Simulation summary

Crystal & Symmetry & System & Theory & Remark & Result \\
\hline
Zr & P63/mmc & Mn on Zr's site at the I2 stacking fault on (0001) & DFT-r2SCAN & not checked against measurements & segregation energy at the site closest to the fault plane (negative = bound) -0.066 eV; E$_{seg}$ at the most stable site near the fault, negative for binding -0.124 eV \\
non-crystalline In–Ga–Zn oxide with [In]:[Ga]:[Zn] = 3:2:1 & - & O atom (bonded to 1 In, 2 Ga and 1 Zn; to 1 In, 1 Ga and 1 Zn without the defect; 2.75 Å from the defect) at interstitial H (charge -1; as H on metal; nearest metals In at 1.8 Å, In at 2.2 Å, Ga at 3.0 Å, Zn at 3.6 Å and In at 3.7 Å) & DFT-r2SCAN & not checked against measurements; a learned potential made the glass; usually not the lowest form at this charge; includes a lasting rearrangement of the glass; without the cell's charged background, about 0.2 eV higher per unit of positive charge; with the core hole its sign may differ & O 1s binding energy shift in the initial-state approximation, relative to the O mean in the pristine film 0.13 eV; initial-state O 1s core-level shift (CLS) from the same atom's binding energy in the pristine structure 0.23 eV \\
H in an interstitial position in amorphous In-Ga-Sn-Zn oxide (In:Ga:Sn:Zn = 2:1:1:2) & - & q = -1, hydroxyl, d(O–Zn) = 2.06 Å, d(O–Sn) = 2.10 Å, d(O–In) = 2.58 Å, d(H···O) = 2.33 Å to the next O & DFT-r2SCAN & a learned potential made the glass; this method's wavenumbers just missed their lab check & harmonic O–H bond-stretching wavenumber 3543 cm⁻¹; O–H bond distance 0.978 Å; Q$_B$(H) 0.59 e \\
non-crystalline In–Ga–Zn oxide with [In]:[Ga]:[Zn] = 2:1:2 & - & Ga atom (bonded to 4 O; 3.54 Å from the defect) at interstitial H (charge -1; as H on metal; nearest metals In at 1.8 Å, In at 2.2 Å, Ga at 2.7 Å, Zn at 2.8 Å and Ga at 2.9 Å) & DFT-r2SCAN & not checked against measurements; a learned potential made the glass; usually not the lowest form at this charge; without the cell's charged background, about 0.2 eV higher per unit of positive charge; with the core hole its sign may differ & Ga 1s binding energy shift in the initial-state approximation, relative to the Ga mean in the pristine film -0.51 eV; initial-state Ga 1s core-level shift (CLS) from the same atom's binding energy in the pristine structure -0.31 eV \\
amorphous silicon oxycarbide with 9% C and no H (modelled as Si42C10O64) & - & reaction Si-C + CH3OH → Si-OCH3 + H-C of one molecule with one Si-C bond, at one 1.94 Å bond picked for a low transition state, with the attacked Si bonded to 3 O and 1 C, and the leaving C to 4 Si at angles of 106°, 110° and 114° to the bond & r2SCAN on r2SCAN+rVV10 geometries & not checked against measurements; the glass is a bond-switching model & initial-state energy (molecule next to the bond) referenced to the free gas and the bare glass -0.35 eV \\
bixbyite scandium oxide & - & magnesium–magnesium complex (Mg$_{Sc}$–Mg$_{Sc}$), most stable geometry for each charge state & DD-r2SCAN & the pair may not be bound; not checked against measurements & (0/-2) transition level above the valence band 1.80 eV; pressure coefficient of the energy separation from the VBM up to the (0/-2) level 5 meV/GPa; pressure coefficient of the depth of the (0/-2) charge transition level below the conduction band edge 3 meV/GPa \\
amorphous oxide of In and Ga in the atomic ratio 3:1 & - & In atom (bonded to 6 O; 3.56 Å from the defect) at interstitial H (charge -1; as H on metal; nearest metals In at 1.8 Å, In at 2.3 Å, Ga at 2.4 Å, Ga at 2.6 Å and Ga at 2.9 Å) & DFT-r2SCAN & not checked against measurements; a learned potential made the glass; it may ionize in a larger cell; usually not the lowest form at this charge; without the cell's charged background, about 0.2 eV higher per unit of positive charge; with the core hole its sign may differ & In 1s binding energy shift in the initial-state approximation, relative to the In mean in the pristine film -0.37 eV; initial-state In 1s core-level shift (CLS) from the same atom's binding energy in the pristine structure -0.09 eV \\
amorphous In-Ga-Zn oxide (In:Ga:Zn = 3:1:1) & - & O atom (bonded to 3 In and 1 Ga; 3.77 Å from the defect) at interstitial H (charge -1; as a hydroxyl; nearest metals Ga at 2.4 Å, In at 2.5 Å, In at 2.6 Å, Ga at 2.9 Å and In at 3.1 Å) & DFT-r2SCAN & not checked against measurements; a learned potential made the glass; it may ionize in a larger cell; metals trap two of the electrons, and in HSE06 such forms are almost never as stable as charge +1; includes a lasting rearrangement of the glass; without the cell's charged background, about 0.2 eV higher per unit of positive charge; with the core hole its sign may differ & O 1s binding energy shift in the initial-state approximation, relative to the O mean in the pristine film 0.21 eV; initial-state O 1s core-level shift (CLS) from the same atom's binding energy in the pristine structure -0.04 eV \\
substrate-free alpha-Al$_2$O$_3$ film (R$\bar{3}$c corundum) with (11$\bar{2}$0) orientation and 6 layers of cations & - & 4.8 × 4.8 × 13.0 Å cell setting, each surface with 1 × (2 N in place of 3 O) per 36 Å² cell & r2SCAN+rVV10 & not checked against measurements; the k-mesh can miss a band edge & E$_{vac}$ − E$_{VBM}$ averaged over both surfaces 6.29 eV; E$_{vac}$ − E$_{CBM}$ averaged over both faces 2.31 eV; calculated band-gap energy (counting any surface states) 4.0 eV \\
amorphous oxide of In and Zn in the atomic ratio 2:1 & - & O atom (bonded to 4 In; to 3 In without the defect; 3.72 Å from the defect) at an O vacancy (charge +2; the missing O was bonded to 4 In; nearest metals In at 2.4 Å, In at 2.4 Å, In at 2.7 Å, In at 2.9 Å and Zn at 3.6 Å) & DFT-r2SCAN & not checked against measurements; a learned potential made the glass; without the cell's charged background, about 0.2 eV higher per unit of positive charge; with the core hole its sign may differ & O 1s binding energy shift in the initial-state approximation, relative to the O mean in the pristine film 0.52 eV; initial-state O 1s core-level shift (CLS) from the same atom's binding energy in the pristine structure 0.34 eV \\
the gas-phase oxidative addition RuH2(PF3)3 + CH3OH → RuH3(CH3O)(PF3)3 & - & - & ωB97X-D3(BJ) & - & Hirshfeld charge of Ru in the first reactant 0.06 e; reacting O-H bond distance in reactant 2 0.96 Å; O–H Mayer bond order in the second reactant (reacting bond) 0.98; O Hirshfeld charge (reactant 2) -0.26 e \\
amorphous In-Ga-Zn oxide (In:Ga:Zn = 1:1:4) & - & O atom (of a hydroxyl; neighbours Ga at 1.92 Å (which has 5 O), Zn at 2.00 Å (4 O), In at 2.35 Å (6 O); H at 1.008 Å; 1.01 Å from the defect) at interstitial H (charge +1; as a hydroxyl; nearest metals Zn at 2.4 Å, Ga at 2.4 Å, Zn at 2.6 Å, In at 2.7 Å and Ga at 2.8 Å) & r2SCAN ΔSCF & a learned potential made the glass; includes a lasting rearrangement of the glass; without the cell's charged background, about 0.2 eV higher per unit of positive charge & ΔBE(O 1s) relative to the O mean in the defect-free film 2.12 eV \\
uncovered (0001) face of ruthenium & - & C atom (bonded to 2 H, C and Si) of intact adsorbed Si(nPr)(OMe)3, areal coverage of 0.63 per square nanometer & RPBE ΔSCF on r2SCAN+rVV10 geometries & its lab check passed, but had no case like this & C 1s binding energy (referenced to the Fermi level, calibrated to one measured line) 284.33 eV \\
amorphous SiO2 with 4.1 F per nm² & - & etch step (*O)2SiF2 + CF3(g) → (*O)SiF2• + *OCF3 (CF3• breaking the Si-O back bond, from the O side; once the site has reacted with 1 HF), at a site where one Si atom starts bonded to F at 1.56, F at 1.57, O at 1.60, O at 1.60 Å, 1.45 nm² cell & ωB97M-V//r2SCAN+rVV10 with a CCSD(T) cluster correction & this method missed its lab check on barriers; one patch of a glass that a learned potential made; one site of one small amorphous model; semilocal DFT tends to lower or remove radicals' barriers; the surface is metastable, as it has a lower form & activation barrier relative to the adsorbed state 3.98 eV; reverse activation barrier, E$_a$,rev 2.61 eV; overall activation energy, taken as the largest climb from any state to a later one 3.98 eV \\
the aqueous equilibrium [La(C4H4O6)(H2O)7]⁺ ⇌ [La(C4H3O6)(H2O)6] + H2O + H⁺ & - & ligand, in any protonation state: L-tartrate & r2SCAN-D4/SMD//B3LYP-D4 with no outer waters and a literature proton hydration energy & the same calculation in ωB97M-V/SMD missed its lab check; the method's mean absolute error on like measurements is 4.0 log units & acid dissociation exponent at 25 °C 11.2 \\
purple plague & Fm$\bar{3}$m, #225 & manganese-for-gold substitution (Mn$_{Au}$) & DFT-r2SCAN & not checked against measurements & dissolution energy of Mn with elemental bulk Mn and Au as reference states 2.02 eV \\